{"formula": "S impurity in a Σ5(001) twist boundary of FCC Ir", "case": "substituted for Ir, areal solute concentration 2.71 atoms/nm²", "xc": "DFT-r2SCAN", "remark": "the solute changed the boundary's structure", "minimum S-Ir internuclear distance [Å]": 2.20, "q_Bader(S solute) [e]": -0.24, "change in grain boundary normal expansion with respect to the clean boundary [Å]": 0.02}